Calculated properties

Formula; Case; Theory; Shortest Cu-C distance to the leaving ligand in the reactant [Å]; Longest copper-carbon distance to the departing ligand in the reactant [Å]; Total Wiberg-Mayer bond index to the leaving ligand; Bader charge of the leaving ligand in the reactant [e]; De to unrelaxed fragments [kJ/mol]
gas-phase reaction Cu(C5Me5)2 → Cu(C5Me5) + C5Me5; -; PBE0-D3(BJ); 2.037; 2.940; 0.68; -0.27; 265
the gas-phase reaction Cu(acac)(vtms) → Cu(acac) + SiMe3(vinyl); acac: acetylacetonato, vtms: vinyltrimethylsilane; PBE0-D3(BJ); 1.965; 1.974; 0.80; -0.08; 221
gas-phase reaction Cu(EtCp) → Cu + EtCp; -; PBE0-D3(BJ); 2.148; 2.164; 0.66; -0.54; 225